{"compound": "diamond cubic Si", "space_group": "#227", "system": "complex of a C substitutional and a S substitutional, charge +1, spin 1/2, about C3v symmetry, nucleus: Si with 4 Si at 2.35 to 2.37 Å, 3.37 Å from the atom with the most spin, mean of 3 alike", "method": "r2SCAN on HSE06 geometries", "remark": "sensitive to the k-mesh", "Voronoi atomic spin population ρ [electrons]": 0.044}